First-principles data

[r²SCAN] MAX-phase V2GaN, without spin polarization: volume per atom = 12 Å^3/atom
[r²SCAN] Mn3Hf2N4 [Cm, No. 8]: volume per atom = 12 Å^3/atom
[r²SCAN] Pb2ZnWO6 [C2]: volume per atom = 14 Å^3/atom
[r2SCAN+rVV10] Li2BeC [P63/mmc, No. 194]: volume per atom = 8 Å^3/atom
[PBE] Cs3Ag2AuBi2 [C2/m, No. 12]: volume per atom = 41 Å^3/atom
[r2SCAN+rVV10] Cs2Hg3Te4 [Ibam, No. 72]: volume per atom = 38 Å^3/atom
[r²SCAN] NaRu4O8 [I4/m, No. 87]: volume per atom = 10 Å^3/atom
[r2SCAN+rVV10] Ni2Ta6C3S6 [R-3m, No. 166]: volume per atom = 14 Å^3/atom
[r2SCAN+rVV10] Th(SeO3)2 [C2/c]: volume per atom = 16 Å^3/atom
[r2SCAN+rVV10] Rb2ScInCl6 [Fm-3m, No. 225]: volume per atom = 32 Å^3/atom
[PBE] La2Sc3Ta4N11 [C2/m, No. 12], without spin polarization: volume per atom = 12 Å^3/atom
[r²SCAN] perovskite EuVO3: volume per atom = 11 Å^3/atom